- Zr2Ni2Sn(100) surface (No. 136), thickness t = 3.5 Å: r²SCAN average DOS within approximately ±0.2 eV of the Fermi level 1.113 states/eV per atom
- Co5Si(110) surface (No. 123), thickness t = 5.4 Å: HISS (remark: doubtful: the cells may be in different spin or electronic states, so their differences needn't come from the stated change) average DOS within approximately ±0.2 eV of the Fermi level 0.168 states/eV per atom, spin polarization near the Fermi level 43.36 %, maximum local spin moment 2.145 μ_B
- Hg2CuTi-type Mn2CoGe: r²SCAN average DOS within approximately ±0.2 eV of the Fermi level 1.178 states/eV per atom, avg. Fermi velocity vF 2.435 10⁵ m/s, spin polarization near the Fermi level -56.87 %, maximum local spin moment 2.968 μ_B
- YSc2Pd3 (No. 123): PBEsol average DOS within approximately ±0.2 eV of the Fermi level 0.655 states/eV per atom